a-HfO2 (6.7 OH/nm²), reaction O-H* + HfCp(NMe2)3 → O-Hf(C5H5)(NMe2)2* + HNMe2 (HfCp(NMe2)3 = (cyclopentadienyl)tris(dimethylamido)hafnium) at a full inhibitor layer of methanethiol (bound by MeSH + OH* → CH3S* + H2O; 3.3 per nm²), 1.19 nm² periodic slab model
functional: r2SCAN+rVV10
remark: not checked against measurements; a spectator ligand has slipped on or left its metal; one patch of a glass that a learned potential made; the top may be a constrained point on the way into the layer
transition-state energy relative to the separated reactants: 0.78 eV
transition-state energy relative to the adsorbed state: 1.80 eV
transition-state destabilization by the inhibitor (positive if raised), inhibited minus uninhibited surface at their respective best sites: 2.51 eV

gaseous MgCl(NH2)⁻, doublet, anion of: amidochloromagnesium
functional: ωB97X-D3(BJ)
charge on the Mg atom from Hirshfeld population analysis (HPA): -0.02 e
charge on the Cl atom from Hirshfeld population analysis (HPA): -0.52 e
Hirshfeld fragment charge of the amide (NH2) ligand: -0.46 e
spin population (Hirshfeld) of the magnesium atom: 0.89
spin population (Hirshfeld) of the chlorine atom: 0.05
spin population of the amido fragment from Hirshfeld analysis: 0.06